DFT results

ZnCd4S4Se in R3m, rhombohedral, (11-20) face, 8.2 Å thick by sX-LDA -> calculated band gap 2.35 eV
AlCrMnO4 in Imma, orthorhombic, neutral Mn vacancy (VMn), 28-atom simulation cell, with respect to the elemental phases by DFT (PBEsol) -> formation energy 2.62 eV